First-principles data

With PBEsol, we obtain for rhombohedral ordered In₀.₈Al₀.₂As₀.₈Sb₀.₂ (No. 160) a formation energy of -0.2 eV per atom.
Calculations on tetragonal Na₂TiWN₄ (No. 82) with HSE06 yield a formation energy of -0.8 eV per atom.
With optB88-vdW, we obtain for InSb3STe3Se2 (Cm) (remark: doubtful: it includes the strain energy of another functional's geometry) a formation energy of -0.2 eV per atom.
Calculations on MgHgZn2Te4 (I-42m) with r2SCAN yield a formation energy of -0.6 eV per atom.
Calculations on NbV3Fe4Sb4 (P-43m) with r2SCAN+rVV10 (remark: doubtful: it includes the strain energy of another functional's geometry) yield a formation energy of -0.1 eV per atom.
Calculations on cubic AgAt (No. 216) with r2SCAN yield a formation energy of -0.4 eV per atom.
Calculations on cubic NiAg₃ (No. 221) with MACE-MPA-0 (machine-learned potential) yield a formation energy of 0.2 eV per atom.
With BEEF-vdW, we obtain for SrAgNiZn (R3m) a formation energy of -0.1 eV per atom.
With PET-MAD-S 1.6 (machine-learned potential), we obtain for cubic NaLiAgAs (No. 216) a formation energy of -0.4 eV per atom.
Calculations on monoclinic Ba₄AsSe₂F (No. 10) with PET-MAD-S 1.6+D3(BJ) (machine-learned potential) yield a formation energy of -2.3 eV per atom.
Calculations on TiAuZn2 (Fm-3m) with r2SCAN yield a formation energy of -0.2 eV per atom.
With PET-MAD-S 1.6 (machine-learned potential), we obtain for tetragonal ordered SrAgSi₀.₅Ge₀.₅ (No. 99) a formation energy of -0.4 eV per atom.
With vdW-DF, we obtain for Y4P3Se (I4/mmm) (remark: doubtful: it includes the strain energy of another functional's geometry) a formation energy of -1.8 eV per atom.
Calculations on orthorhombic Ru₃CuAl₄ (No. 47) with r2SCAN yield a formation energy of -0.7 eV per atom.
With r2SCAN, we obtain for Ti3TaNi2 (Fmm2) a formation energy of -0.3 eV per atom.
Calculations on tetragonal SrAgAuGe₂ (No. 119) with optPBE-vdW yield a formation energy of -0.4 eV per atom.
With optB88-vdW, we obtain for tetragonal ordered InAs₀.₅Sb₀.₅ (No. 122) a formation energy of -0.2 eV per atom.
Calculations on trigonal Ca₂FeO₃ (No. 164) with PBEsol yield a formation energy of -2.3 eV per atom.
With r2SCAN, we obtain for Zn5OSe4 (I-4m2) a formation energy of -0.9 eV per atom.
Calculations on monoclinic Pb₂SnZnTe₄ (No. 6) with MS2 yield a formation energy of -0.2 eV per atom.
Calculations on monoclinic Bi₃SbTe₆ (No. 8) with LDA (remark: doubtful: it includes the strain energy of another functional's geometry) yield a formation energy of -0.1 eV per atom.
Calculations on Li2BaCaSb2 (P-3m1) with PBEsol yield a formation energy of -1.0 eV per atom.
Calculations on Ta2Mo3VC3 (P3m1) with PBEsol yield a formation energy of -0.4 eV per atom.
Calculations on tetragonal AgCu (No. 129) with MS0 (remark: doubtful: it relaxed to a cell whose proportions differ from the given one's by over 8%) yield a formation energy of 0.1 eV per atom.
Calculations on rhombohedral In₅Al₂As₇ (No. 160) with HSE06 (remark: doubtful: it includes the strain energy of another functional's geometry) yield a formation energy of -0.4 eV per atom.
Calculations on rhombohedral CuSiAsSe (No. 160) with SevenNet-l3i5 (machine-learned potential) yield a formation energy of -0.1 eV per atom.
Calculations on hexagonal Au₂B (No. 194) with r2SCAN yield a formation energy of 0.5 eV per atom.
Calculations on trigonal CaMg₅Bi₄ (No. 164) with r2SCAN yield a formation energy of -0.5 eV per atom.
With PET-OMAD-S (machine-learned potential), we obtain for Ti₂SiC MAX phase a formation energy of -0.9 eV per atom.
Calculations on tetragonal Ti₆Si₂C (No. 123) with r2SCAN yield a formation energy of -0.6 eV per atom.
With PBEsol, we obtain for monoclinic Sr₂Ca₂Zn₂Bi₃As (No. 8) a formation energy of -0.8 eV per atom.
With PBEsol, we obtain for CsLi2F3 (I4/mmm) a formation energy of -2.8 eV per atom.